Calculated properties

GaSmS3 (Pnma)
functional: r²SCAN
remark: 4f moments left out
total magnetic moment per atom: 0.00 μB per atom

Nb5C4N (R3m)
functional: r²SCAN
total magnetic moment per atom: 0.00 μB per atom

VNbO2 (R-3m)
functional: r²SCAN
total magnetic moment per atom: 0.09 μB per atom

FeSrBa4Sb2O12 (I4/mmm)
functional: r2SCAN+U
total magnetic moment per atom: 0.00 μB per atom

W2NbC3 (P-6m2)
functional: GGA-PBEsol
total magnetic moment per atom: 0.00 μB per atom

BeSiS3 (Pmna)
functional: r²SCAN
total magnetic moment per atom: 0.00 μB per atom

ordered Mg0.25Cd0.25Zn0.5Te (I-42m)
functional: r2SCAN+rVV10
total magnetic moment per atom: 0.00 μB per atom

Al4NiTbGe2 (R-3m)
functional: r²SCAN
remark: 4f moments left out
total magnetic moment per atom: 0.00 μB per atom

Sc2Cu2Ge4O13 (P21/m)
functional: r2SCAN+U
total magnetic moment per atom: 0.00 μB per atom

ScAu2LuSe4 (P21/c)
functional: r2SCANh
total magnetic moment per atom: 0.00 μB per atom

Hf2Ta2C2AsP (P-6m2)
functional: r²SCAN
total magnetic moment per atom: 0.00 μB per atom

Sn2Au2Li3 (P-4m2)
functional: r²SCAN
total magnetic moment per atom: 0.00 μB per atom

MoNbCN (Pmm2)
functional: GGA-PBEsol
total magnetic moment per atom: 0.00 μB per atom

Ir3Sr2Sb (R-3m)
functional: r²SCAN
total magnetic moment per atom: 0.00 μB per atom

CuZn2GaTe4 (I-4)
functional: r²SCAN
total magnetic moment per atom: 0.00 μB per atom

Hf2In8C (R-3m)
functional: r²SCAN
total magnetic moment per atom: 0.00 μB per atom

BaSr2Be4Si4B4O21 (Pmn21)
functional: r²SCAN
total magnetic moment per atom: 0.00 μB per atom

InNb3N (Pm-3m)
functional: GGA-PBEsol
total magnetic moment per atom: 0.00 μB per atom

Ge2Te3 (P-31m)
functional: optB86b-vdW
total magnetic moment per atom: 0.00 μB per atom

In2Te5(I)
functional: r2SCAN+rVV10
total magnetic moment per atom: 0.00 μB per atom

ReRhSi3 (Pbcn)
functional: GGA-PBEsol
total magnetic moment per atom: 0.00 μB per atom

Ga2ZnCuBa8N8 (Pmmm)
functional: optB86b-vdW
total magnetic moment per atom: 0.00 μB per atom

kagome-staircase V2Ni3O8
functional: r2SCAN+U
remark: the magnetic order is undecided
total magnetic moment per atom: 0.15 μB per atom

Bi4ThAc3 (Pm-3m)
functional: r²SCAN
total magnetic moment per atom: 0.00 μB per atom